First-principles data

formula	space group	system	method	result
Zr<sub>4</sub>Sn<sub>3</sub>HfC<sub>2</sub>	Fmmm	-	r2SCAN meta-GGA	E<sub>form</sub> 0.05 eV atom⁻¹
AlB4N5	I-4	+3% biaxial strain in the (001) plane	DFT (PBEsol)	energy relative to the unstrained structure 23.00 meV per atom; mean in-plane stress σ<sub>∥</sub> (positive = tensile) 17.95 GPa